Compound & Space group & System & Method & Result \\
\hline
calcite-type scandium borate & - & scandium interstitial & r2SCAN with HSE06 band edges & (3+/2+) CTL above the VBM 4.34 eV; (3+/2+) CTL below the CBM 1.96 eV; (0/1-) CTL above the VBM 5.57 eV; (0/1-) CTL below the CBM 0.73 eV \\
Zn2Ge2AsP3 & C2 & lithium substitutional on zinc, in the growth that favours it most & r2SCAN with HSE06 band edges & defect formation energy with E_F halfway between the VBM and CBM 0.32 eV \\